| Crystal | Case | Functional | Remark | Result |
|---|---|---|---|---|
| Ir(111) with one fcc-bound O atom per four top-layer Ir atoms (2×2 periodicity) | C atom (bonded to 3 H and C) of intact adsorbed BuSH, at a coverage of 0.98/nm² | r2SCAN+rVV10 | - | shortest C–H bond length 1.09 Å; longest C–H bond length 1.10 Å; d_C-C 1.52 Å; height z (z = 0 at the top heavy atom of the adsorbate-free surface) 2.6 Å |
| bare TiN(100) | C atom (in C3H9Si; bonded to 3 H and Si, and to Ti of the surface) of reacted SiMe3Cl (split into C3H9Si (on N and Ti) and Cl (on Ti)), coverage 0.86 per nm² | r2SCAN+rVV10 | other products may be lower | shortest C–H bond length 1.09 Å; longest C–H bond length 1.10 Å; C–Si bond length 1.89 Å; distance from adsorbate C to the bonded surface Ti atom 2.75 Å; height z (z = 0 at the top heavy atom of the adsorbate-free surface) 2.6 Å |
| bare RuAl(110) | C atom (in C2H5Zn; bonded to 3 H and C) of reacted ZnEt2 (split into C2H5Zn (on Ru) and C2H5 (on Ru)), coverage 1.00 per nm² | r2SCAN+rVV10 | other products may be lower | shortest C–H bond length 1.09 Å; longest C–H bond length 1.10 Å; d_C-C 1.53 Å; height z (z = 0 at the top heavy atom of the adsorbate-free surface) 4.1 Å |
| bare Si0.5Ge0.5(100), with buckled dimers (p(2×2)) | C atom (in C2H6Al; bonded to 3 H and Al) of reacted AlMe3 (split into C2H6Al (on Ge and Si) and CH3 (on Si)), coverage 0.82 per nm² | r2SCAN+rVV10 | one random arrangement of the alloy; other products may be lower | shortest C–H bond length 1.09 Å; longest C–H bond length 1.10 Å; C–Al bond length 1.94 Å; height z (z = 0 at the top heavy atom of the adsorbate-free surface) 1.6 Å |
| bare W(110) | C atom (in C3H7Si; bonded to 2 H, C and Si) of reacted Si(nPr)Cl3 (split into C3H7Si (on W) and 3 × Cl (on W)), coverage 0.88 per nm² | r2SCAN+rVV10 | other products may be lower | shortest C–H bond length 1.09 Å; longest C–H bond length 1.10 Å; d_C-C 1.53 Å; C–Si bond length 1.89 Å; height z (z = 0 at the top heavy atom of the adsorbate-free surface) 3.7 Å |
| clean Ru(0001) surface | C atom (bonded to 2 H, C and Ru; one of 2 alike) of intact adsorbed tricarbonyl(2,3-dimethylbutadiene)ruthenium, at a coverage of 0.99/nm² | r2SCAN+rVV10 | at best metastable, as a reacted form is lower | shortest C–H bond length 1.08 Å; longest C–H bond length 1.09 Å; d_C-C 1.43 Å; C–Ru bond length 2.21 Å; height z (z = 0 at the top heavy atom of the adsorbate-free surface) 4.0 Å |
| Mo(110) surface with a 1/2 ML (2×1) oxygen overlayer in threefold sites | C atom (in CH3; bonded to 3 H, and to 3 Mo of the surface) of reacted InMe3 (split into CH3In (on Mo) and 2 × CH3 (on Mo)), at a coverage of 0.89/nm² | r2SCAN+rVV10 | other products may be lower | shortest C–H bond length 1.10 Å; longest C–H bond length 1.13 Å; shortest C–Mo bond length to the surface 2.35 Å; max. C-Mo bond length (adsorbate-substrate) 2.60 Å; height z (z = 0 at the top heavy atom of the adsorbate-free surface) 0.7 Å |
| amorphous SiO2 surface at a coverage of 4.1 Si-CH3 groups per nm² | C atom (in C6H10; bonded to 2 H and 2 C; one of 2 alike) of reacted 3-hexyne (turned into C7H13 (with CH3 from the slab, on Si)), at a coverage of 0.69/nm² | r2SCAN+rVV10 | one small patch, and a learned potential made the glass; other products may be lower | shortest C–H bond length 1.09 Å; longest C–H bond length 1.10 Å; shortest C–C bond length 1.51 Å; maximum C–C bond length 1.53 Å; height z (z = 0 at the top heavy atom of the adsorbate-free surface) -1.0 Å |
| hydroxylated m-HfO2(-111) with terminal and bridging OH coverages of 2.3 and 2.3 nm⁻² | C atom (in C6H15HfN2; bonded to 3 H and C; C-C 1.51 Å) of the adsorbed product of the step O-Hf(NEtMe)3* → O-Hf(NEtMe)(NMeCHMe)* + HNEtMe (earlier: Hf(NEtMe)4 binds at O-H and loses NEtMe as HNEtMe), at a coverage of 0.76/nm² | r2SCAN+rVV10 | the product may have lower forms | shortest C–H bond length 1.09 Å; longest C–H bond length 1.10 Å; height z (z = 0 at the top heavy atom of the adsorbate-free surface) 2.8 Å |
| clean Rh(111) surface | C atom (in C8H10O2Ru; bonded to 3 H and C; one of 2 alike) of the adsorbed product of the step Ru(dmbd)(CO)3 → Ru(dmbd)(CO)2* + CO* (dmbd = 2,3-dimethylbutadiene), at a coverage of 1.01/nm² | r2SCAN+rVV10 | the product may have lower forms | shortest C–H bond length 1.09 Å; longest C–H bond length 1.10 Å; d_C-C 1.49 Å; height z (z = 0 at the top heavy atom of the adsorbate-free surface) 4.7 Å |
| bare Cu(111) | C atom (bonded to 3 H and C; 2.9 Å above the adsorbate-free surface's top heavy atom) of intact adsorbed AlEt3, coverage 1.14 per nm² | r2SCAN+rVV10 | - | shortest C–H bond length 1.09 Å; longest C–H bond length 1.10 Å; d_C-C 1.53 Å |
| pristine α-Al2O3(0001) | C atom (in C2H5Al; bonded to 2 H, C and Al) of reacted AlEt3 (split into C2H5Al (on O) and 2 × C2H5 (on Al)), at a coverage of 0.73/nm² | r2SCAN+rVV10 | other products may be lower | shortest C–H bond length 1.09 Å; longest C–H bond length 1.10 Å; d_C-C 1.54 Å; C–Al bond length 1.94 Å; height z (z = 0 at the top heavy atom of the adsorbate-free surface) 2.8 Å |
| hydroxylated wurtzite ZnO(0001), with 5.6 bridging OH per nm² | C atom (in C3H9Si; bonded to 3 H and Si; one of 3 alike) of reacted SiMe3Cl (split into C3H9Si (on O) and Cl (on Zn)), coverage 0.92 per nm² | r2SCAN+rVV10 | the slab has an unscreened polarization field; other products may be lower | shortest C–H bond length 1.09 Å; longest C–H bond length 1.10 Å; C–Si bond length 1.88 Å; height z (z = 0 at the top heavy atom of the adsorbate-free surface) 2.1 Å |
| bare C54-TiSi2(001) | C atom (in C8H24N4Ta; bonded to 3 H and N; one of 7 alike) of reacted Ta(NMe2)5 (split into C8H24N4Ta (on Si and Ti) and C2H6N (on Ti)), coverage 0.64 per nm² | r2SCAN+rVV10 | the thin slab distorts; the surface is metastable, as it has a lower form; other products may be lower | shortest C–H bond length 1.09 Å; longest C–H bond length 1.10 Å; C–N bond length 1.47 Å; height z (z = 0 at the top heavy atom of the adsorbate-free surface) 3.0 Å |
| bare Si(100) in the p(2×2) buckled-dimer reconstruction | C atom (in C9H24HfN3; bonded to 2 H, N and C; one of 3 alike) of the adsorbed product of the step Hf(NEtMe)4 → Hf(NEtMe)3* + NEtMe*, at a coverage of 0.85/nm² | r2SCAN+rVV10 | the product may have lower forms | shortest C–H bond length 1.09 Å; longest C–H bond length 1.10 Å; C–N bond length 1.49 Å; d_C-C 1.52 Å; height z (z = 0 at the top heavy atom of the adsorbate-free surface) 2.3 Å |
| hydroxylated m-ZrO2(-111) at a bridging OH coverage of 4.5 nm⁻² | C atom (in C6H18HfN3; bonded to 3 H and N; one of 6 alike) of the adsorbed product of the step O-H* + Hf(NMe2)4 → O-Hf(NMe2)3* + HNMe2, at a coverage of 0.75/nm² | r2SCAN+rVV10 | the product may have lower forms | shortest C–H bond length 1.09 Å; longest C–H bond length 1.10 Å; C–N bond length 1.46 Å; height z (z = 0 at the top heavy atom of the adsorbate-free surface) 1.7 Å |
| clean (010) face of orthorhombic NiSi (Pnma, shortest axis b) | C atom (bonded to 3 H and Al, and to Ni of the surface) of intact adsorbed AlMe2Cl, at a coverage of 0.89/nm² | r2SCAN+rVV10 | the thin slab distorts; the surface is metastable, as it has a lower form; at best metastable, as a reacted form is lower | shortest C–H bond length 1.09 Å; longest C–H bond length 1.10 Å; C–Al bond length 2.04 Å; distance from adsorbate C to the bonded surface Ni atom 2.23 Å; height z (z = 0 at the top heavy atom of the adsorbate-free surface) 2.4 Å |
| bare MgO(100) surface | C atom (bonded to 3 H and C; one of 2 alike) of intact adsorbed acetylacetone (enol), at a coverage of 0.71/nm² | r2SCAN+rVV10 | at best metastable, as a reacted form is lower | shortest C–H bond length 1.09 Å; longest C–H bond length 1.10 Å; d_C-C 1.49 Å; height z (z = 0 at the top heavy atom of the adsorbate-free surface) 3.4 Å |
| clean CoSi2(111) with the surface stacking sequence Si/Co/Si | C atom (in C2H3O; bonded to 3 H and C) of reacted acetic acid (split into C2H3O (on Co and Si) and OH (on Si)), at a coverage of 0.91/nm² | r2SCAN+rVV10 | other products may be lower | shortest C–H bond length 1.09 Å; longest C–H bond length 1.10 Å; d_C-C 1.49 Å; height z (z = 0 at the top heavy atom of the adsorbate-free surface) 2.6 Å |
| clean Al(111) surface | C atom (bonded to 2 H, C and Zn; one of 2 alike) of intact adsorbed ZnEt2, at a coverage of 0.91/nm² | r2SCAN+rVV10 | at best metastable, as a reacted form is lower | shortest C–H bond length 1.09 Å; longest C–H bond length 1.10 Å; d_C-C 1.52 Å; C–Zn bond length 2.01 Å; height z (z = 0 at the top heavy atom of the adsorbate-free surface) 3.2 Å |
| gaseous (2,4-dimethylpentadienyl)(ethylcyclopentadienyl)ruthenium (Ru(EtCp)(dmpd)) | C atom (bonded to 2 H, C and Ru; one of 2 alike), free molecule | r2SCAN+rVV10 | - | shortest C–H bond length 1.08 Å; longest C–H bond length 1.09 Å; d_C-C 1.43 Å; C–Ru bond length 2.16 Å |
| clean Co(0001) surface | C atom (bonded to 3 H and N; one of 2 alike) of intact adsorbed SiMe3(NMe2), at a coverage of 1.19/nm² | r2SCAN+rVV10 | - | shortest C–H bond length 1.09 Å; longest C–H bond length 1.10 Å; C–N bond length 1.48 Å; height z (z = 0 at the top heavy atom of the adsorbate-free surface) 2.9 Å |
| bare hexagonal La2O3(0001) | C atom (in C3H9Si; bonded to 3 H and Si, and to La of the surface) of the adsorbed product of the step SiMe3(NMe2) → SiMe3* + NMe2*, coverage 0.83 per nm² | r2SCAN+rVV10 | the product may have lower forms | shortest C–H bond length 1.09 Å; longest C–H bond length 1.10 Å; C–Si bond length 1.87 Å; distance from adsorbate C to the bonded surface La atom 3.23 Å; height z (z = 0 at the top heavy atom of the adsorbate-free surface) 2.6 Å |
| structurally distorted (100)-oriented cubic TaN with a bare surface | C atom (bonded to 3 H and Al, and to Ta of the surface; one of 2 alike) of intact adsorbed AlMe3, at a coverage of 0.65/nm² | r2SCAN+rVV10 | the thin slab distorts; the surface is metastable, as it has a lower form | shortest C–H bond length 1.09 Å; longest C–H bond length 1.10 Å; C–Al bond length 2.04 Å; distance from adsorbate C to the bonded surface Ta atom 2.53 Å; height z (z = 0 at the top heavy atom of the adsorbate-free surface) 1.9 Å |